Computed values

compound  space group  case  functional  remark  result
ilmenite MgSnO3  -  (0001) slab, 14.1 Å film  HSE06@PBE  -  calculated lowest direct bandgap 4.674 eV
Zr2SSe3  Cm  -  rev-vdW-DF2  -  mh* (harmonic average over directions) 0.331 m₀
PbSi2C3  P63mc  N substituting for C (next to 1 Si), 1 in 18  LDA  -  calculated occupied-unoccupied gap 0.000 eV
rutile-type CrO2  -  (100) slab, 4.4 Å film  PET-OMat-S (machine-learned potential)  -  surface energy σ 1.19 J/m^2
Ti3Nb2CN4  Cm  -  PET-MAD-S 1.6 (machine-learned potential)  -  formation energy -1.55 eV/atom
CuSnAs2  I-42d  -  rev-vdW-DF2  -  N(E) within ~0.2 eV of EF 0.542 states/eV per atom
fcc Co  -  substitutional copper atom, 1 in 27  r2SCAN  doubtful: it includes the strain energy of another functional's geometry  substitution energy 0.44 eV
RhCo  R-3m  (10-10) slab, 6.1 Å film  PBE  -  magnetic moment per atom 1.35 μ_B/atom